Y6GaAs2 in P-62m / PET-MAD-S 1.6 (machine-learned potential) (remark: doubtful: the cell is unstable against strain in DFT) / elastic stiffness constant C44 47.04 GPa / isotropic Poisson ratio (VRH) 0.274 / polycrystalline longitudinal sound velocity 4.441 km/s / shear sound speed (polycrystalline) 2.478 km/s / Debye temperature ΘD from the average sound velocity 279.4 K
AuSnBi in P3m1 / PET-OMat-S (machine-learned potential) / elastic stiffness constant C44 12.90 GPa / isotropic Poisson ratio (VRH) 0.419 / polycrystalline longitudinal sound velocity 2.222 km/s / shear sound speed (polycrystalline) 0.831 km/s / Debye temperature ΘD from the average sound velocity 92.96 K
YAuCuSi2 in I-4m2 / PET-OMAD-S (machine-learned potential) / elastic stiffness constant C44 67.08 GPa / isotropic Poisson ratio (VRH) 0.293 / polycrystalline longitudinal sound velocity 4.942 km/s / shear sound speed (polycrystalline) 2.672 km/s / Debye temperature ΘD from the average sound velocity 348.1 K
Hf2ZrNi in P4/mmm / PET-OMat-S (machine-learned potential) / elastic stiffness constant C44 52.81 GPa / isotropic Poisson ratio (VRH) 0.337 / polycrystalline longitudinal sound velocity 3.942 km/s / shear sound speed (polycrystalline) 1.953 km/s / Debye temperature ΘD from the average sound velocity 243.8 K
PdFeTe2 in P-3m1 / DFT (LDA) (remark: doubtful) / elastic stiffness constant C44 37.62 GPa / isotropic Poisson ratio (VRH) 0.322 / polycrystalline longitudinal sound velocity 3.815 km/s / shear sound speed (polycrystalline) 1.955 km/s / Debye temperature ΘD from the average sound velocity 244.1 K
BaCu2P2 in P4/nmm / MACE-MPA-0 (machine-learned potential) / elastic stiffness constant C44 45.93 GPa / isotropic Poisson ratio (VRH) 0.295 / polycrystalline longitudinal sound velocity 4.435 km/s / shear sound speed (polycrystalline) 2.393 km/s / Debye temperature ΘD from the average sound velocity 300.3 K
Y3IrNi2Al3 in P-62m / SevenNet-0 (machine-learned potential) / elastic stiffness constant C44 23.47 GPa / isotropic Poisson ratio (VRH) 0.398 / polycrystalline longitudinal sound velocity 4.339 km/s / shear sound speed (polycrystalline) 1.790 km/s / Debye temperature ΘD from the average sound velocity 227.1 K
MgPtIn4 in I4/mcm / MACE-MPA-0 (machine-learned potential) / elastic stiffness constant C44 21.98 GPa / isotropic Poisson ratio (VRH) 0.319 / polycrystalline longitudinal sound velocity 3.322 km/s / shear sound speed (polycrystalline) 1.714 km/s / Debye temperature ΘD from the average sound velocity 202.3 K
Co3Ga2 in P4/mmm / PET-OMat-S (machine-learned potential) / elastic stiffness constant C44 110.7 GPa / isotropic Poisson ratio (VRH) 0.343 / polycrystalline longitudinal sound velocity 5.331 km/s / shear sound speed (polycrystalline) 2.609 km/s / Debye temperature ΘD from the average sound velocity 383.1 K
CsKSe in P4/nmm / DFT (r2SCAN) / elastic stiffness constant C44 5.68 GPa / isotropic Poisson ratio (VRH) 0.314 / polycrystalline longitudinal sound velocity 2.672 km/s / shear sound speed (polycrystalline) 1.392 km/s / Debye temperature ΘD from the average sound velocity 135.5 K
Sn4Cd3HgS8 in P-3m1 / PET-OMat-S (machine-learned potential) / elastic stiffness constant C44 1.39 GPa / highest phonon frequency at q = 0 for the cell used in the calculation 333.1 1/cm / isotropic Poisson ratio (VRH) 0.296
NaFeH3 in P63/mmc / PET-OMat-S (machine-learned potential) / elastic stiffness constant C44 4.54 GPa / isotropic Poisson ratio (VRH) 0.284
LiLuSe2 in R-3m / hybrid DFT (HSE06) / elastic stiffness constant C44 20.10 GPa / isotropic Poisson ratio (VRH) 0.238 / polycrystalline longitudinal sound velocity 3.625 km/s / shear sound speed (polycrystalline) 2.126 km/s / Debye temperature ΘD from the average sound velocity 249.6 K
CaGa2SnO6 in R-3 / HISS / elastic stiffness constant C44 39.17 GPa / highest phonon frequency at q = 0 for the cell used in the calculation 654.1 1/cm / isotropic Poisson ratio (VRH) 0.279 / polycrystalline longitudinal sound velocity 6.496 km/s / shear sound speed (polycrystalline) 3.594 km/s / Debye temperature ΘD from the average sound velocity 510.5 K
Mg3Au2In in P4/mmm / PET-MAD-S 1.6 (machine-learned potential) / elastic stiffness constant C44 27.46 GPa / isotropic Poisson ratio (VRH) 0.368 / polycrystalline longitudinal sound velocity 3.241 km/s / shear sound speed (polycrystalline) 1.482 km/s / Debye temperature ΘD from the average sound velocity 185.6 K
ScNbRuRh in F-43m / DFT (PBEsol) / elastic stiffness constant C44 69.29 GPa / isotropic Poisson ratio (VRH) 0.400 / polycrystalline longitudinal sound velocity 5.356 km/s / shear sound speed (polycrystalline) 2.188 km/s / Debye temperature ΘD from the average sound velocity 294.3 K
chalcopyrite CdSnSb2 / GAM / elastic stiffness constant C44 22.10 GPa / isotropic Poisson ratio (VRH) 0.265 / polycrystalline longitudinal sound velocity 3.202 km/s / shear sound speed (polycrystalline) 1.811 km/s / Debye temperature ΘD from the average sound velocity 177.9 K
Ti2WGe2 in P4/mbm / PET-OMat-S (machine-learned potential) / elastic stiffness constant C44 105.6 GPa / isotropic Poisson ratio (VRH) 0.264 / polycrystalline longitudinal sound velocity 5.660 km/s / shear sound speed (polycrystalline) 3.206 km/s / Debye temperature ΘD from the average sound velocity 423.7 K
VFeGa in I4mm / MACE-MPA-0 (machine-learned potential) / elastic stiffness constant C44 97.42 GPa / isotropic Poisson ratio (VRH) 0.297 / polycrystalline longitudinal sound velocity 5.399 km/s / shear sound speed (polycrystalline) 2.899 km/s / Debye temperature ΘD from the average sound velocity 413.4 K
CsRbBr2F2 in I4mm / PET-MAD-S 1.6 (machine-learned potential) / elastic stiffness constant C44 4.70 GPa / isotropic Poisson ratio (VRH) 0.327 / polycrystalline longitudinal sound velocity 2.845 km/s / shear sound speed (polycrystalline) 1.442 km/s / Debye temperature ΘD from the average sound velocity 156.6 K
half-Heusler HfRhAs / GAM / elastic stiffness constant C44 71.12 GPa / isotropic Poisson ratio (VRH) 0.329 / polycrystalline longitudinal sound velocity 4.400 km/s / shear sound speed (polycrystalline) 2.221 km/s / Debye temperature ΘD from the average sound velocity 279.5 K
H6SeSBr2 in R3m / PET-MAD-S 1.6+D3(BJ) (machine-learned potential) (remark: doubtful: it relaxed to a cell whose proportions differ from the given one's by over 8%) / elastic stiffness constant C44 8.90 GPa / highest phonon frequency at q = 0 for the cell used in the calculation 2217 1/cm / E_mix (ref. H3SBr and H3SeBr, both R3m) 0.678 meV atom⁻¹ / isotropic Poisson ratio (VRH) 0.315
InAl3As2Sb2 in P3m1 / MACE-MPA-0 (machine-learned potential) / elastic stiffness constant C44 20.71 GPa / isotropic Poisson ratio (VRH) 0.313 / calculated Vickers hardness (empirical relation) 3.402 GPa / polycrystalline longitudinal sound velocity 4.343 km/s / shear sound speed (polycrystalline) 2.264 km/s / Debye temperature ΘD from the average sound velocity 248.9 K
ScAgAl in P-62c / PET-OMAD-S (machine-learned potential) (remark: doubtful) / elastic stiffness constant C44 65.58 GPa / highest phonon frequency at q = 0 for the cell used in the calculation 285.2 1/cm / isotropic Poisson ratio (VRH) 0.318 / polycrystalline longitudinal sound velocity 5.004 km/s / shear sound speed (polycrystalline) 2.587 km/s / Debye temperature ΘD from the average sound velocity 328.0 K
NaGaTe2 in I-42d / DFT (r2SCAN) / elastic stiffness constant C44 13.35 GPa / isotropic Poisson ratio (VRH) 0.364 / polycrystalline longitudinal sound velocity 2.800 km/s / shear sound speed (polycrystalline) 1.293 km/s / Debye temperature ΘD from the average sound velocity 134.3 K
Au2Ni3Sn2 in R-3m / MACE-MPA-0 (machine-learned potential) / elastic stiffness constant C44 20.50 GPa / isotropic Poisson ratio (VRH) 0.390 / polycrystalline longitudinal sound velocity 3.756 km/s / shear sound speed (polycrystalline) 1.597 km/s / Debye temperature ΘD from the average sound velocity 212.1 K
KMnCl3 in P4/mbm / DFT (r2SCAN) (remark: not the ground state) / elastic stiffness constant C44 19.38 GPa / maximum atom-resolved spin moment 4.554 Bohr magnetons / isotropic Poisson ratio (VRH) 0.287 / polycrystalline longitudinal sound velocity 4.804 km/s / shear sound speed (polycrystalline) 2.628 km/s / Debye temperature ΘD from the average sound velocity 299.3 K [experiment: KMnCl3 (orthorhombic, Pnma): ordered moment 3.78 μB (for Mn, 1.4 K)]
SrRhCoAs2 in I-4m2 / PET-OMat-S (machine-learned potential) / elastic stiffness constant C44 24.88 GPa / isotropic Poisson ratio (VRH) 0.345 / polycrystalline longitudinal sound velocity 3.884 km/s / shear sound speed (polycrystalline) 1.887 km/s / Debye temperature ΘD from the average sound velocity 234.8 K
ordered InTe0.5Se0.5 in P63mc / MACE-MPA-0+D3(BJ) (machine-learned potential) / elastic stiffness constant C44 6.05 GPa / isotropic Poisson ratio (VRH) 0.311
Ti6MoCu in I4/mmm / EAM (force field) (remark: doubtful: it relaxed to a cell whose proportions differ from the given one's by over 8%) / elastic stiffness constant C44 77.89 GPa / isotropic Poisson ratio (VRH) 0.341 / polycrystalline longitudinal sound velocity 5.670 km/s / shear sound speed (polycrystalline) 2.785 km/s / Debye temperature ΘD from the average sound velocity 363.6 K
Ti5NbCo4 in P4/mmm / PET-OMat-S (machine-learned potential) / elastic stiffness constant C44 62.07 GPa / isotropic Poisson ratio (VRH) 0.351 / polycrystalline longitudinal sound velocity 5.666 km/s / shear sound speed (polycrystalline) 2.716 km/s / Debye temperature ΘD from the average sound velocity 376.4 K
half-Heusler MnIrSn / DFT (PBEsol) / elastic stiffness constant C44 29.44 GPa / maximum atom-resolved spin moment 3.473 Bohr magnetons / isotropic Poisson ratio (VRH) 0.396 / polycrystalline longitudinal sound velocity 4.017 km/s / shear sound speed (polycrystalline) 1.669 km/s / Debye temperature ΘD from the average sound velocity 212.1 K